compound	symmetry	case	method	remark	surface energy per unit area [J m⁻²]
IrNiSi2	Pmm2, no. 25	(1 1 0) surface plane, 4.5 Å thick film	DFT-LDA	doubtful: it includes the strain energy of another functional's geometry	1.73
delafossite LaCuO2	-	(11-20) surface plane, 9.5 Å thick film	DFT (PBEsol)	-	0.79
YNbO4	Imm2	(010) surface, 13.2 Å film	PET-OMat-S (machine-learned potential)	-	0.75
In5GaP6	P31m	(10-10) surface, 18.7 Å film	PW91	doubtful: it includes the strain energy of another functional's geometry	0.54
La3YO6	P3m1, no. 156	(11-20) surface plane, 7.7 Å thick film	DFT (PBE)	doubtful: it includes the strain energy of another functional's geometry	0.98
Ta2VCN2	Amm2	(010) surface, 8.9 Å film	MACE-MPA-0 (machine-learned potential)	-	2.65
lithium hydride (LiH)	Fm-3m, no. 225	(1 1 0) surface plane, 14.2 Å thick film	DFT (PBE)	-	0.73
hexagonal Li3P	P63/mmc	(11-20) surface, 10.6 Å film	rev-vdW-DF2	doubtful: it includes the strain energy of another functional's geometry	0.85
IGZO (InGaZnO4)	R3m, no. 160	(11-20) surface plane, 8.4 Å thick film	revPBE	doubtful: it includes the strain energy of another functional's geometry	0.82
NaCl-type cesium chloride	-	(1 1 0) surface plane, 12.5 Å thick film	WC	-	0.23
Cu2As	P4/nmm, no. 129	(1 0 0) surface plane, 9.4 Å thick film	r2SCAN meta-GGA	-	0.87
InGaO3	R-3	(0001) surface, 18.8 Å film	PW91	doubtful: it includes the strain energy of another functional's geometry	1.08
ordered Mg0.5Zn0.5O	R-3m, no. 166	(10-10) surface plane, 4.3 Å thick film	MACE-MPA-0+D3(BJ) (machine-learned potential)	-	2.30
ordered Hf0.5Zr0.5N	P-6m2, no. 187	(11-20) surface plane, 9.5 Å thick film	DFT (PBEsol)	doubtful: it includes the strain energy of another functional's geometry	2.80
AuCuSb2	P-3m1, no. 164	(10-10) surface plane, 14.9 Å thick film	DFT (PBE)	doubtful: it includes the strain energy of another functional's geometry	0.33
ZnWO4	P2/c	(010) surface, 11.4 Å film	DFT (PBEsol)	-	0.41